{"formula": "PdCu5", "sg": "C2/m", "case": "(100) surface plane, 6.3 Å thick film", "xc": "DFT-PBE", "surface energy [J/m²]": 1.4}
{"formula": "As", "case": "two-dimensional crystal", "xc": "DFT-PBEsol", "remark": "doubtful: the cell's symmetry or starting geometry may have kept it from a lower structure", "ionization potential [eV]": 4.1}
{"formula": "In2AlP2As", "sg": "P3m1", "case": "(11-20) surface plane, 6.1 Å thick film", "xc": "RPBE", "electron affinity [eV]": 4.5}
{"formula": "ordered W0.5Mo0.5SSe", "sg": "Cm", "case": "two-dimensional crystal, 1L", "xc": "PBE+D3(BJ)", "energy of formation [eV per atom]": -0.7}
{"formula": "ordered Sn0.5Ge0.5O2", "case": "(010) surface slab, around 7 Å in thickness, indices relative to the ordered structure's axes, outermost O exchanged for S", "xc": "DFT-PBEsol", "mean distance to the nearest neighbour [Å]": 1.985, "height between the outermost atoms [Å]": 8.724, "distance from a replaced site to the nearest atom of the rest of the film [Å]": 2.236}
{"formula": "Ba2CuO3", "sg": "Immm", "case": "(001) surface, 19.4 Å film", "xc": "DFT-PBEsol", "work function [eV]": 1.6}
{"formula": "W2C", "sg": "Pbcn", "xc": "DFT-PBEsol", "density of states within about 0.4 eV of the Fermi level [states/eV per atom]": 0.478}
{"formula": "GeGaSbTe4", "sg": "R3m", "case": "sheet, 1 layer", "xc": "DFT (LDA)", "remark": "doubtful", "density of states within about 0.2 eV of the Fermi level [states/eV per atom]": 0.650}